First-principles data

According to HSE06, N on O's site near the interface of amorphous HfO2 on amorphous InGa3Zn2O8 (2.3 Å into the amorphous InGa3Zn2O8 from interface 1, at a site bonded to 2 Ga + 1 In) (remark: one site in one model; includes a wider rearrangement of the stack; not converged with the cell's size; its depth differs with its charge; this method missed its lab check) has an E(+5/+4) − EV, with EV of amorphous InGa3Zn2O8 of 1.00 eV, an E_CBM(a-InGa3Zn2O8) − ε(+5/+4) of 1.86 eV, an E(+5/+4) − EV, with EV of amorphous HfO2 of 0.51 eV and an E_CBM(a-HfO2) − ε(+5/+4) of 5.04 eV. At the HSE06 level, N replacing O near the interface of an amorphous Al2O3 layer on amorphous InGa3Zn2O8 (1.2 Å from interface 1 in a-Al2O3, coordinated by 2 Al and 1 Ga) (remark: one site in one model; this method missed its lab check) shows an E(0/-1) − EV, with EV of amorphous InGa3Zn2O8 of 1.99 eV, an E_CBM(a-InGa3Zn2O8) − ε(0/-1) of 0.87 eV, an E(0/-1) − EV, with EV of amorphous Al2O3 of 1.71 eV and an E_CBM(a-Al2O3) − ε(0/-1) of 3.73 eV.